Calculated properties

| formula | symmetry | case | theory | remark | result |
|---|---|---|---|---|---|
| SiCl3–H bond-breaking step SiHCl3* → SiCl3* + H* on Si-terminated TaSi2(10-12) with 7.9 CH3 nm⁻² preadsorbed | - | 1.53 nm² cell | r²SCAN+rVV10//rev-vdW-DF2 | the same calculation in rev-vdW-DF2 missed its lab check on clean surfaces' barriers; the layer has a lower arrangement that the search missed; the surface itself rearranges; the barrier may be too low, as DFT didn't follow the whole path | energy of the transition state relative to the gas-phase reactant 0.80 eV |
| α-quartz SiO2 | - | Os_Si center, charge -1, spin 3/2, about C2 symmetry, nucleus: O with 2 Si at 1.61 Å, 4.44 Å from the atom with the most spin, mean of 2 alike | r²SCAN on HSE06 geometries | in a test radical the isotropic part was over 25% off the all-electron value | isotropic ¹⁷O hyperfine coupling a -0.39 MHz; axial ¹⁷O hyperfine coupling b (A∥ = a + 2b) -0.16 MHz |
| a-GaZnO (Ga:Zn = 5:1) | - | O atom (bonded to 3 Ga; 2.79 Å from the defect) at an O vacancy holding two H (charge 0; as two H on metals; the missing O was bonded to 3 Ga; nearest metals Ga at 1.9 Å, Ga at 2.1 Å, Ga at 2.6 Å, Ga at 3.0 Å and Ga at 3.4 Å) | r²SCAN | not checked against measurements; a learned potential made the glass; with the core hole its sign may differ | initial-state O 1s binding-energy shift (relative to its element's mean in the defect-free film) -0.36 eV; initial-state O 1s binding-energy shift (relative to the same atom without the defect) -0.28 eV |
| monoclinic HfO2 | P21/c | Ti on Hf's site next to interstitial N, net spin 1 μB at charge 0 and 0 μB at charge -1 | HISS | one charge is never the lowest (negative U); such barriers missed their lab check, and real ones can be far lower | classical capture barrier from the configuration-coordinate curves (electron capture at charge 0) 0.58 eV; Marcus capture barrier (electron capture at charge 0) 0.51 eV |
| clean RuO2(110) | - | ordered monolayer of the thiol C12H26S (R-SH → RS* + H*, R = dodecyl, H* on a surface anion) | r²SCAN+rVV10 on rev-vdW-DF2 geometries | not checked against measurements; r2SCAN+rVV10's magnetism here may be an artefact; a small difference, which magnifies errors; at one density or more, a packing that reacted further is lower, so the layer may not last; at one density or more, without spin, though the layer may be magnetic | reaction energy per added molecule (on going from 3.40 to 5.10 per nm², negative if favourable) -2.3 eV |
| TiAl3 | I4/mmm | Sb on Ti's site, rich limits set by the pure elements or spontaneous vacancies, ignoring other compounds | RPBE on r²SCAN geometries | not checked against measurements | solution energy (Ti-rich, Sb from bulk Sb) 3.35 eV; solution energy (Al-rich, Sb from bulk Sb) 1.80 eV |
| the aqueous reaction H3PO4 + Al(OH)2(OAlCl2(H2O))(H2O) → P(O)(OH)2(OAlCl2(H2O)) + Al(OH)3(H2O) | - | undissociated molecules at 1 mol/L in pure water, no explicit solvent | ωB97M-V/SMD//B3LYP-D4 | checked against only a few measurements | Gibbs energy of reaction at 25 °C 8.0 kJ/mol; electronic energy of reaction 12.3 kJ/mol |
| tetragonal (P42/nmc) ZrO2 co-doped with 3.12 at.% Ba and 3.12 at.% W (cation basis) | - | stress-free, one quasi-random Zr30BaWO64 cell | r²SCAN | not checked against measurements | shortest edge of the pseudocubic cell 5.117 Å; middle edge of the pseudocubic cell 5.124 Å; longest edge of the pseudocubic cell 5.301 Å |